[r2SCAN ΔSCF on r2SCAN+rVV10 geometries] Mo(110) with one threefold-site O atom per two top-layer Mo atoms (2×1 periodicity), surface Mo atom (bonded to 2 O and 10 Mo, and to F of the adsorbate; 1.1 Å below the adsorbate-free surface's top heavy atom) beside adsorbed atomic F, 0.89 nm⁻² coverage (remark: its lab check passed, but had no case like this): binding energy E_b of the molybdenum 3d5/2 level with respect to the Fermi energy after calibration to one experimental line = 228.40 eV, Mo 3d5/2 CLS relative to the substrate component = 0.51 eV, initial-state part of BE(Mo 3d5/2) − BE(substrate Mo 3d5/2) = 0.63 eV, relaxation contribution to the Mo 3d5/2 chemical shift with respect to the substrate peak = -0.12 eV